Compound  System  Theory  Remark  Result
Ga2O3 with an amorphous structure  Ga atom (bonded to 6 O; 3.01 Å from the defect) at an O vacancy holding one H (charge -1; as H on metal; the missing O was bonded to 3 Ga; nearest metals Ga at 1.9 Å, Ga at 2.0 Å, Ga at 2.2 Å, Ga at 3.0 Å and Ga at 3.2 Å)  HSE06 on r2SCAN geometries  such values missed their lab check; a learned potential made the glass; metals trap two of the electrons  ⁷¹Ga NMR quadrupolar coupling parameter C_Q 14.4 MHz
a-In–Ga–Zn–O with cation ratio In:Ga:Zn = 1:3:2  Ga atom (bonded to 5 O; to 4 O without the defect; 2.37 Å from the defect) at interstitial H (charge +1; as a hydroxyl; nearest metals Ga at 2.4 Å, Zn at 2.6 Å, In at 3.0 Å, Ga at 3.1 Å and Zn at 3.3 Å)  HSE06 on r2SCAN geometries  such values missed their lab check; a learned potential made the glass; the sign means little, as η is near 1  ⁷¹Ga NMR quadrupolar coupling parameter C_Q 13.7 MHz
a-In-Ga-O (cation ratio In:Ga = 1:5)  Ga atom (bonded to 5 O at 1.87 to 2.18 Å), quenched, defect-free, sample ID 4  r2SCAN with semicore states  such values missed their lab check; a learned potential made the glass  ⁷¹Ga NMR quadrupolar coupling parameter C_Q -20.1 MHz
a-In-Ga-O (cation ratio In:Ga = 1:1)  Ga atom (bonded to 4 O at 1.86 to 1.89 Å) (the higher in coupling of 2 such), quenched, defect-free, sample ID 5  r2SCAN with semicore states  such values missed their lab check; a learned potential made the glass  ⁷¹Ga NMR quadrupolar coupling parameter C_Q -12.4 MHz
a-In-Ga-O (cation ratio In:Ga = 3:1)  Ga atom (bonded to 5 O; 3.92 Å from the defect) at an O vacancy (charge +2; the missing O was bonded to 2 In and 1 Ga; nearest metals In at 2.3 Å, Ga at 2.3 Å, In at 2.4 Å, Ga at 3.2 Å and In at 3.4 Å)  LAK on r2SCAN geometries  such values missed their lab check; a learned potential made the glass; includes a lasting rearrangement of the glass; the sign means little, as η is near 1  ⁷¹Ga NMR quadrupolar coupling parameter C_Q 10.2 MHz
a-In–Ga–Zn–O with cation ratio In:Ga:Zn = 2:1:1  Ga atom (bonded to 4 O at 1.87 to 1.90 Å), quenched, defect-free, sample ID 8  r2SCAN with semicore states  such values missed their lab check; a learned potential made the glass  ⁷¹Ga NMR quadrupolar coupling parameter C_Q -14.1 MHz
a-Ga-Zn-O (cation ratio Ga:Zn = 2:1)  Ga atom (with a share of the trapped electrons; neighbours O at 1.91, 1.91, 2.04 and 2.28 Å; nearest metal Ga at 2.46 Å; 4.2 Å from the defect) at interstitial H (charge -1; as a hydroxyl; nearest metals Zn at 2.4 Å, Ga at 2.4 Å, Ga at 2.4 Å, Zn at 2.5 Å and Ga at 2.6 Å)  HSE06 on r2SCAN geometries  such values missed their lab check; a learned potential made the glass; metals trap two of the electrons; includes a lasting rearrangement of the glass  ⁷¹Ga NMR quadrupolar coupling parameter C_Q -25.6 MHz; quadrupolar asymmetry 0.51
a-Ga-Zn-O (cation ratio Ga:Zn = 1:1)  Ga atom (bonded to 4 O at 1.81 to 1.87 Å), quenched, defect-free, sample ID 4  LAK on r2SCAN geometries  such values missed their lab check; a learned potential made the glass  ⁷¹Ga NMR quadrupolar coupling parameter C_Q 7.2 MHz
amorphous Ga-Zn oxide (Ga:Zn = 5:1)  Ga atom (bonded to 4 O; 3.38 Å from the defect) at an O vacancy holding one H (charge +1; as H on metal; the missing O was bonded to 3 Ga; nearest metals Ga at 1.9 Å, Ga at 2.0 Å, Ga at 2.3 Å, Ga at 3.4 Å and Ga at 3.4 Å)  LAK on r2SCAN geometries  such values missed their lab check; a learned potential made the glass  ⁷¹Ga NMR quadrupolar coupling parameter C_Q 16.3 MHz
a-In–Ga–Zn–O with cation ratio In:Ga:Zn = 1:4:1  Ga atom (bonded to 5 O at 1.91 to 1.99 Å), quenched, defect-free, sample ID 7  LAK on r2SCAN geometries  such values missed their lab check; a learned potential made the glass  ⁷¹Ga NMR quadrupolar coupling parameter C_Q 16.8 MHz
amorphous In-Ga-Zn oxide (In:Ga:Zn = 2:1:2)  Ga atom (bonded to 5 O at 1.84 to 2.10 Å), defect-free, quenched sample 6  LAK on r2SCAN geometries  such values missed their lab check; a learned potential made the glass  ⁷¹Ga NMR quadrupolar coupling parameter C_Q -22.0 MHz
amorphous In-Ga-Zn oxide (In:Ga:Zn = 1:2:1)  Ga atom (neighbours O at 1.92, 1.93, 1.98 and 2.06 Å; H at 1.66 Å; nearest metal Zn at 2.88 Å; 1.66 Å from the defect) at an O vacancy holding one H (charge +1; as H on metal; the missing O was bonded to 1 In, 1 Ga and 1 Zn; nearest metals Zn at 2.0 Å, Ga at 2.0 Å, In at 2.9 Å, Ga at 3.1 Å and Ga at 3.2 Å)  LAK on r2SCAN geometries  such values missed their lab check; a learned potential made the glass  ⁷¹Ga NMR quadrupolar coupling parameter C_Q -10.1 MHz; quadrupolar asymmetry 0.41
a-In–Ga–Zn–O with cation ratio In:Ga:Zn = 2:3:1  Ga atom (bonded to 4 O; 3.90 Å from the defect) at an O vacancy holding two H (charge 0; as two H on metals; the missing O was bonded to 2 In and 2 Ga; nearest metals Ga at 2.2 Å, In at 2.3 Å, In at 2.4 Å, Ga at 2.5 Å and In at 3.4 Å)  LAK on r2SCAN geometries  such values missed their lab check; a learned potential made the glass; the sign means little, as η is near 1  ⁷¹Ga NMR quadrupolar coupling parameter C_Q 15.6 MHz
amorphous In-Ga-Zn oxide (In:Ga:Zn = 3:2:1)  Ga atom (bonded to 4 O; 3.22 Å from the defect) at an O vacancy (charge 0; the missing O was bonded to 1 In, 2 Ga and 1 Zn; nearest metals In at 1.6 Å, Ga at 1.6 Å, Ga at 2.7 Å, Zn at 3.1 Å and Ga at 3.2 Å)  LAK on r2SCAN geometries  such values missed their lab check; a learned potential made the glass; the structure isn't a minimum in HSE06  ⁷¹Ga NMR quadrupolar coupling parameter C_Q 8.0 MHz
amorphous In-Ga-Zn oxide (In:Ga:Zn = 1:1:2)  Ga atom (bonded to 4 O; 3.87 Å from the defect) at interstitial H (charge -1; as a hydroxyl; nearest metals Ga at 2.3 Å, Zn at 2.4 Å, In at 3.0 Å, Ga at 3.1 Å and In at 3.1 Å)  HSE06 on r2SCAN geometries  such values missed their lab check; a learned potential made the glass; it may ionize in a larger cell; metals trap two of the electrons, and in HSE06 such forms are almost never as stable as charge +1  ⁷¹Ga NMR quadrupolar coupling parameter C_Q 9.3 MHz
amorphous In-Ga oxide (In:Ga = 1:2)  Ga atom (bonded to 6 O; 3.63 Å from the defect) at an O vacancy holding one H (charge -1; as H on metal; the missing O was bonded to 1 In and 2 Ga; nearest metals Ga at 1.8 Å, In at 2.1 Å, Ga at 2.4 Å, In at 3.0 Å and Ga at 3.6 Å)  DFT-r2SCAN  such values missed their lab check; a learned potential made the glass; it may ionize in a larger cell; metals trap two of the electrons, and in HSE06 such forms are almost never as stable as charge +1  ⁷¹Ga NMR quadrupolar coupling parameter C_Q 13.2 MHz; quadrupolar asymmetry 0.64
amorphous In-Ga oxide (In:Ga = 2:1)  Ga atom (bonded to 4 O at 1.81 to 1.92 Å), defect-free, quenched sample 3  LAK on r2SCAN geometries  such values missed their lab check; a learned potential made the glass  ⁷¹Ga NMR quadrupolar coupling parameter C_Q 18.9 MHz
a-In–Ga–Zn–O with cation ratio In:Ga:Zn = 1:3:6  Ga atom (neighbours O at 1.84, 1.88 and 1.95 Å; H at 1.54 Å; nearest metal Zn at 2.86 Å; 1.54 Å from the defect) at an O vacancy holding one H (charge -1; as H on metal; the missing O was bonded to 2 Ga and 1 Zn; nearest metals Ga at 1.7 Å, Zn at 1.9 Å, Ga at 2.5 Å, Zn at 3.2 Å and Ga at 3.3 Å)  LAK on r2SCAN geometries  such values missed their lab check; a learned potential made the glass; it may ionize in a larger cell; metals trap two of the electrons, and in HSE06 such forms are almost never as stable as charge +1  ⁷¹Ga NMR quadrupolar coupling parameter C_Q -29.2 MHz; quadrupolar asymmetry 0.48
InGaZnO4 with an amorphous structure  Ga atom (bonded to 4 O; 3.28 Å from the defect) at an O vacancy with one H 2.2 Å away (charge -1; as H on metal; the missing O was bonded to 1 Ga and 2 Zn; the metals nearest to the vacant site are Zn at 1.6 Å, Ga at 1.7 Å, Zn at 1.7 Å, Zn at 2.7 Å and Zn at 3.3 Å)  HSE06 on r2SCAN geometries  such values missed their lab check; a learned potential made the glass; it may ionize in a larger cell; metals trap two of the electrons, and in HSE06 such forms are almost never as stable as charge +1  ⁷¹Ga NMR quadrupolar coupling parameter C_Q -23.3 MHz
amorphous Ga-Zn oxide (Ga:Zn = 1:2)  Ga atom (bonded to 4 O; 3.43 Å from the defect) at an O vacancy (charge +2; the missing O was bonded to 1 Ga and 2 Zn; nearest metals Zn at 2.3 Å, Zn at 2.6 Å, Ga at 2.9 Å, Zn at 3.1 Å and Zn at 3.1 Å)  LAK on r2SCAN geometries  such values missed their lab check; a learned potential made the glass; the sign means little, as η is near 1  ⁷¹Ga NMR quadrupolar coupling parameter C_Q -20.6 MHz